Q: What does PBE+D3 give for MgZnSiGeO6 [R3]?
A: The mixing energy relative to MgZnGe2O6 and MgZnSi2O6 in the R3 structure is 4.784 meV/atom.